Computed values

Cu<sub>2</sub>O(AsO<sub>4</sub>) in Pc by HSE → calculated band gap 1.29 eV
Ta<sub>6</sub>Ru<sub>5</sub>Pd in Immm by r²SCAN → calculated band gap 0.00 eV
KTlZnF<sub>4</sub> in I4mm by HSE → calculated band gap 5.21 eV
KAuUSe<sub>3</sub> in Cmcm by HSE → calculated band gap 1.78 eV
Pd<sub>2</sub>RhO<sub>6</sub> in P4<sub>2</sub>/mnm by r²SCAN → calculated band gap 0.00 eV
Co<sub>2</sub>TiTe<sub>3</sub> in P2<sub>1</sub>/m by HSE → calculated band gap 0.00 eV
Ba<sub>2</sub>Pt<sub>3</sub>Sn<sub>4</sub>Ge in P-4m2 by r²SCAN → calculated band gap 0.00 eV
Tl<sub>3</sub>Pr<sub>2</sub>AcS<sub>6</sub> in C2/m by r2SCAN+rVV10 (remark: 4f levels left out) → calculated band gap 1.97 eV
Ti<sub>4</sub>Nb<sub>5</sub>In<sub>2</sub> in C2/m by r²SCAN → calculated band gap 0.00 eV
LaY<sub>3</sub>S<sub>6</sub> in P2<sub>1</sub>/m by HSE → calculated band gap 1.88 eV
AgAsF<sub>6</sub> in Fm-3m by HSE → calculated band gap 4.07 eV
Ag<sub>3</sub>IrBr<sub>2</sub>F<sub>6</sub> in C2/m by HSE → calculated band gap 0.39 eV
CaBi2Ta2O9 in Cmc21 by HSE → calculated band gap 4.28 eV
LiTlHgTe<sub>2</sub> in C2/m by HSE → calculated band gap 1.37 eV
Na3AsBr6 in P21/c, no. 14 by HSE → calculated band gap 3.73 eV
K<sub>2</sub>CaPu<sub>3</sub>O<sub>12</sub> in C2/m by r²SCAN → calculated band gap 1.14 eV
BaLa<sub>3</sub>S<sub>4</sub> in P6<sub>3</sub>/mmc by HSE → calculated band gap 0.00 eV
HfTiC2 in P4/mmm by HSE → calculated band gap 0.00 eV
Rb<sub>2</sub>CrSnCl<sub>6</sub> in C2/m by HSE → calculated band gap 2.30 eV
Li4EuN2 in I41/amd by HSE → calculated band gap 0.65 eV
Sr<sub>2</sub>Ga<sub>2</sub>S<sub>5</sub> in Pbca by HSE → calculated band gap 3.72 eV
BeO in Pm-3n by r²SCAN → calculated band gap 5.80 eV; vs measured: BeO (P63mc): band gap = 10.5 eV (300 K, average over anisotropy)
Sr2Cu(AsO4)2 in C2/m by HSE → calculated band gap 4.22 eV
Mn<sub>2</sub>RhN in R-3m by r²SCAN → calculated band gap 0.00 eV